Computed values

r²SCAN+D3(BJ) predicts that an ultrathin sheet of InBiS [C2/m] (1 ML) has an E_vac − E_VBM of 4.94 eV.
DFT (r2SCAN) predicts that the AgInZrTe3(010) surface [P21/m] (10.2 Å thick) has an E_vac − E_VBM of 4.80 eV.
mBEEF gives the Ba5P4(001) surface [Cmce] (4.2 Å thick) an E_vac − E_VBM of 1.97 eV.
DFT (PBEsol) predicts that the (010) surface of Hg2Zn3S2Te3 [Imm2] (4.2 Å film) has an E_vac − E_VBM of 4.71 eV.
DFT (PBEsol) gives the (001) surface of KLiO [Cmce] (12.8 Å film) an E_vac − E_VBM of 4.15 eV.
MS-PBEl gives an ultrathin sheet of CaGe2As2 [R-3m] (1 ML) an E_vac − E_VBM of 4.56 eV.
DFT (PBEsol) gives the SrNi2F6(11-20) surface [P-31m] (5.2 Å thick) an E_vac − E_VBM of 6.12 eV.
HISS predicts that an ultrathin sheet of HgSe [Pnma] (1 ML) has an E_vac − E_VBM of 5.82 eV. In the lab, HgSe (F-43m) shows an ionisation energy of 5.8 eV (photoelectric threshold).
DFT (PBEsol) gives the Li2InSbSe4(100) surface [I-4m2] (8.4 Å thick) an E_vac − E_VBM of 4.69 eV.
r²SCAN+rVV10 gives the LaOH(110) surface [F-43m] (6.0 Å thick) an E_vac − E_VBM of 4.35 eV.
HSE03 gives the LaBiO2Te(100) surface [I4mm] (8.1 Å thick) an E_vac − E_VBM of 4.11 eV.
DFT (r2SCAN) predicts that the RuTlF6(11-20) surface [R-3m] (7.7 Å thick) has an E_vac − E_VBM of 8.42 eV.
r²SCAN+D3(BJ)-ATM predicts that a sheet of InGeS3 [C2/m] (1 layer) has an E_vac − E_VBM of 5.89 eV.
HISS predicts that the ordered MgSe0.5Te0.5(110) surface [I-42d] (17.5 Å thick) has an E_vac − E_VBM of 6.78 eV.
DFT (PBEsol) gives the RbInPo(001) surface [Cmcm] (13.8 Å thick) an E_vac − E_VBM of 3.41 eV.
r²SCAN+D3(BJ)+SOC gives an ultrathin sheet of Sn4PtS9Se [Cm] (2-layer) (remark: doubtful) an E_vac − E_VBM of 6.78 eV.